Calculated properties

BaAu2F8 (space group I422)
functional: DFT (r2SCAN)
E(VB) − E(VB−1): 0.00 eV